With r²SCAN, we obtain for takedaite (tricalcium borate) a ρ of 3.12 g/cm3, an energy relative to competing phases of -52 meV per atom and a cohesive energy (E_coh) of 6.39 eV/atom. Experiment gives it a density of 3.1 g/cm³ (takedaite, measured specific gravity).

With r²SCAN, we obtain for PdGa2 (space group Fm-3m) a ρ of 7.87 g/cm3, a cohesive energy (E_coh) of 3.70 eV/atom and an electronic density of states at the Fermi level N(E_F) of 0.351 per eV per atom.

With r²SCAN, we obtain for hafnium tin carbide MAX phase a ρ of 11.70 g/cm3, a cohesive energy (E_coh) of 6.77 eV/atom and an electronic density of states at the Fermi level N(E_F) of 0.338 per eV per atom. Experimentally, it has a density of 11.8 g/cm³ (theoretical density from lattice parameters).

Calculations on zircon-type neodymium(III) phosphate with r²SCAN yield a ρ of 5.05 g/cm3 and an energy relative to competing phases of 19 meV per atom. When NdPO4 (monazite, P21/c) is measured, the density is 5.43 g/cm³ (natural mineral, calculated from cell).